{"formula": "cubic CoMnTa2", "sg": "#225", "xc": "r2SCAN", "volume [Å³/atom]": 14.3}